DFT results

| formula | case | method | remark | result |
|---|---|---|---|---|
| Ge(110), with one H on each top Ge atom | etch step (*Ge)(*GeH)2GeH + N2O(g) → (*GeH)2GeH-O-*Ge + N2(g) (N2O inserting O into the Ge-Ge back bond), 1.36 nm² cell | HSE06-D3(BJ)//r2SCAN+rVV10 | its k-points omit Γ, so the gap may be too wide | lowest unoccupied eigenvalue of the reacted slab, referenced to the vacuum level, with no gas-phase products present -2.66 eV |
| β-Si3N4(0001) with 6.0 Si-H and 6.0 NH per nm² | etch step (*N)2(*NH)SiH + HCl(g) → (*N)2(*NH)SiCl + H2(g) (HCl replacing H), computational cell spanning 1.50 nm² in the surface plane | HSE06-D3(BJ)//r2SCAN+rVV10 | - | lowest unoccupied eigenvalue of the reacted slab, referenced to the vacuum level, with no gas-phase products present -0.99 eV |
| α-cristobalite SiO2(101) surface with 4.9 single silanol groups/nm² | reaction O-Mg(C5H5)* + H2O2 → O-Mg(OOH)* + CpH (co-reactant's ligand exchange; following O-H* + MgCp2 → O-Mg(C5H5)* + CpH; the grafted Mg is bonded to one O and one OH of the surface), calculated in a cell of 1.63 square nanometers | HSE06-D3(BJ)//r2SCAN+rVV10 | - | lowest unoccupied eigenvalue of the final-state slab (E_vac = 0, any gas-phase product removed) -1.66 eV |